Simulation summary

We ran r2SCAN meta-GGA on interstitial oxygen near the interface between amorphous ZrO2 and the underlying amorphous Al2O3 (5.3 Å deep in a-ZrO2 from interface 1, 1 O + 2 Zr bonded in charge state +2, 3 Zr bonded in charge state -2) (remark: one site in one model; a metastable level in HSE06; not converged with the cell's size; its depth differs with its charge; the same calculation in HSE06 missed its lab check) and found that its transition level above valence band of amorphous ZrO2 (0/-1) is 1.57 eV.
When oxygen vacancy with incorporated nitrogen near the interface between amorphous ZrO2 and the amorphous SiO2 beneath it (1.2 Å from interface 1 on the amorphous ZrO2 side) is calculated with HSE06 hybrid DFT (remark: one site in one model; a metastable level; this method missed its lab check), the transition level above valence band of amorphous ZrO2 (0/-1) is 1.89 eV.